Calculated properties

formula; space group; case; functional; remark; result
SnSi3CGe3; Cm, no. 8; +1.5% biaxial strain in the (001) plane; PBE; -; "strain energy E_s 4.533 meV per atom; mean in-plane stress σ_∥ (positive = tensile) 2.330 GPa"
CrB; Cmcm; +2% uniaxial strain along [010], other dimensions held; PET-OMat-S (machine-learned potential); -; "strain energy E_s 5.691 meV per atom; applied uniaxial stress (σ > 0 for tension) 10.60 GPa"
TiTa4NbC6; P3m1, no. 156; +2.4% uniaxial strain along [0001]; PET-OMat-S (machine-learned potential); -; "strain energy E_s 7.418 meV per atom; applied uniaxial stress (σ > 0 for tension) 9.095 GPa"
WPt6Al6; Cm, no. 8; -1% biaxial strain in the (001) plane; PET-OMat-S (machine-learned potential); -; "strain energy E_s 1.982 meV per atom; mean in-plane stress σ_∥ (positive = tensile) -1.902 GPa"
Li2NiW2O8; P-1, no. 2; -0.5% biaxial strain in the (010) plane; MACE-MPA-0 (machine-learned potential); -; "strain energy E_s 0.350 meV per atom; mean in-plane stress σ_∥ (positive = tensile) -1.006 GPa"
Cu6AlSn; Pmm2, no. 25; +3% uniaxial strain along [001]; SevenNet-0 (machine-learned potential); -; "strain energy E_s 2.074 meV per atom; applied uniaxial stress (σ > 0 for tension) 1.654 GPa"
ZnCdBi4O12; Pm, no. 6; -0.8% biaxial strain in the (100) plane; PBE; -; "strain energy E_s 1.022 meV per atom; mean in-plane stress σ_∥ (positive = tensile) -1.263 GPa"
MnS; Cmc21; -0.5% uniaxial strain along [001]; SevenNet-0 (machine-learned potential); doubtful; "strain energy E_s 0.067 meV per atom; applied uniaxial stress (σ > 0 for tension) -0.187 GPa"
Hf2Ti3N5; Immm, no. 71; +1.6% biaxial strain in the (001) plane; CHGNet 0.3.0 (machine-learned potential); -; "strain energy E_s 4.128 meV per atom; mean in-plane stress σ_∥ (positive = tensile) 3.758 GPa"
InGaS3; C2/m, no. 12; +2% biaxial strain in the (100) plane, other dimensions held; PBE; -; "strain energy E_s 7.298 meV per atom; mean in-plane stress σ_∥ (positive = tensile) 2.615 GPa"
Cs2SnBr2I4; Imm2, no. 44; +0.8% uniaxial strain along [001]; PBE; -; "strain energy E_s 0.073 meV per atom; applied uniaxial stress (σ > 0 for tension) 0.071 GPa"
Ba2Ti2Co2As4O; I4/mmm, no. 139; +1.2% biaxial strain in the (001) plane; CHGNet 0.3.0 (machine-learned potential); -; "strain energy E_s 1.260 meV per atom; mean in-plane stress σ_∥ (positive = tensile) 0.871 GPa"
Ta; Im-3m, no. 229; +3% biaxial strain in the (110) plane; TPSS; doubtful; strain energy E_s 27.35 meV per atom
TiMn2; P6_3/mmc, no. 194; -1% biaxial strain in the (0001) plane; PET-OMat-S (machine-learned potential); -; "strain energy E_s 2.358 meV per atom; mean in-plane stress σ_∥ (positive = tensile) -3.077 GPa"
TiSiO4; C2, no. 5; +2% biaxial strain in the (010) plane, other dimensions held; rigid-ion Morse (force field); -; "strain energy E_s 2.156 meV per atom; mean in-plane stress σ_∥ (positive = tensile) 1.267 GPa"
SnSi3; R3m, no. 160; +4.5% biaxial strain in the (0001) plane; PBEsol; -; "strain energy E_s 44.88 meV per atom; mean in-plane stress σ_∥ (positive = tensile) 6.280 GPa"
MgCdZn2O4; Amm2; -0.75% uniaxial strain along [010]; MACE-MPA-0+D3(BJ) (machine-learned potential); -; "strain energy E_s 0.181 meV per atom; applied uniaxial stress (σ > 0 for tension) -0.567 GPa"
HfPtS4; P2/m, no. 10; -1% uniaxial strain along [100]; MACE-MPA-0+D3(BJ) (machine-learned potential); -; "strain energy E_s 0.308 meV per atom; applied uniaxial stress (σ > 0 for tension) -0.492 GPa"
TaNbO5; Cm; +2.25% shear strain between [100] and [010]; SevenNet-0 (machine-learned potential); -; "strain energy E_s 0.480 meV per atom; shear component of the stress tensor 0.479 GPa"
In3GaTeSe3; P3m1, no. 156; -1% uniaxial strain along [0001]; PET-MAD-S 1.6+D3(BJ) (machine-learned potential); -; "strain energy E_s 0.328 meV per atom; applied uniaxial stress (σ > 0 for tension) -0.367 GPa"
HfV2O7; Pa-3; +1.6% biaxial strain in the (111) plane; PBEsol; -; "strain energy E_s 3.225 meV per atom; mean in-plane stress σ_∥ (positive = tensile) 2.083 GPa"
HfMoO5; Pm; -0.75% biaxial strain in the (001) plane; PET-OMat-S+D3(BJ) (machine-learned potential); -; "strain energy E_s 1.221 meV per atom; mean in-plane stress σ_∥ (positive = tensile) -1.925 GPa"
MgZn2O3; I-4m2, no. 119; +2.4% biaxial strain in the (001) plane; revPBE; -; "strain energy E_s 4.372 meV per atom; mean in-plane stress σ_∥ (positive = tensile) 2.212 GPa"
BaTiO3; Amm2; +3% uniaxial strain along [010], other dimensions held; rigid-ion Morse (force field); doubtful; "strain energy E_s 10.36 meV per atom; applied uniaxial stress (σ > 0 for tension) 8.357 GPa"
TaVCN; P31m, no. 157; +0.75% uniaxial strain along [11-20]; PET-OMat-S (machine-learned potential); -; "strain energy E_s 0.881 meV per atom; applied uniaxial stress (σ > 0 for tension) 3.734 GPa"
Mn6SnGeC2; P4/mmm, no. 123; +3% uniaxial strain along [001], other dimensions held; SevenNet-0 (machine-learned potential); -; "strain energy E_s 9.031 meV per atom; applied uniaxial stress (σ > 0 for tension) 8.117 GPa"
K3B2Nb3O12; P31m, no. 157; +0.8% biaxial strain in the (0001) plane; SevenNet-l3i5 (machine-learned potential); -; "strain energy E_s 1.707 meV per atom; mean in-plane stress σ_∥ (positive = tensile) 2.423 GPa"
Al3NP2; P3m1; -3% biaxial strain in the (0001) plane; PBE; -; "strain energy E_s 19.95 meV per atom; mean in-plane stress σ_∥ (positive = tensile) -6.439 GPa"
α-Ga4GeO8; C2/m; +2% biaxial strain in the (010) plane; GFN1-xTB (tight binding); -; "strain energy E_s 4.688 meV per atom; mean in-plane stress σ_∥ (positive = tensile) 3.080 GPa"
Sn4S7Se; P3m1, no. 156; +1.2% biaxial strain in the (0001) plane; PET-MAD-S 1.6+D3(BJ) (machine-learned potential); -; "strain energy E_s 3.304 meV per atom; mean in-plane stress σ_∥ (positive = tensile) 1.860 GPa"
SiGe; Imm2, no. 44; -1% biaxial strain in the (001) plane; LDA; -; "strain energy E_s 2.174 meV per atom; mean in-plane stress σ_∥ (positive = tensile) -1.621 GPa"
ZnTe; F-43m; +1% biaxial strain in the (110) plane; WC; -; "strain energy E_s 1.669 meV per atom; mean in-plane stress σ_∥ (positive = tensile) 0.899 GPa"